DFT results

According to GGA-PBE, CdCo2Ti2 (P4/mbm) has a largest on-site spin moment of 0.000 Bohr magnetons.
According to HSE, VNb2TaO8 (Cmm2) has a largest on-site spin moment of 2.458 Bohr magnetons.
According to PBE+U, VGaAgO4 (Imma) has a largest on-site spin moment of 1.090 Bohr magnetons.
At the LDA+U level, ordered NiHf0.5Ti0.5O3 (R3) shows a largest on-site spin moment of 1.769 Bohr magnetons.